Calculated properties

When the recoil ejection of HfCl from the surface of amorphous HfO2 with 6.7 OH per nm², then with OH replaced by Cl at 1.7 per nm² (collective outward surface-normal recoil of 13.71 eV on HfCl with its co-shared ligands, 6 Hf-O and 1 Cl-Hf substrate bonds, Hf 3.57 Å below the highest atom, 1.19 nm² cell, 0 K, one trajectory, ejecta = kicked atoms and ligands that came along, less those that separated) is calculated with r²SCAN molecular dynamics (remark: may be off, as the trajectory didn't conserve energy well; a learned potential made the glass), the magnetization inside the outgoing fragment's atomic spheres at 14.8 fs is 0.00 Bohr magnetons, the magnetization inside the outgoing fragment's atomic spheres at 32.8 fs is 0.00 Bohr magnetons, the magnetization inside the outgoing fragment's atomic spheres at 53.8 fs is 0.00 Bohr magnetons, the magnetization inside the outgoing fragment's atomic spheres at 80.8 fs is 0.00 Bohr magnetons, the magnetization inside the outgoing fragment's atomic spheres at 112.3 fs is 0.00 Bohr magnetons and the magnetization inside the outgoing fragment's atomic spheres at 148.3 fs is 0.00 Bohr magnetons.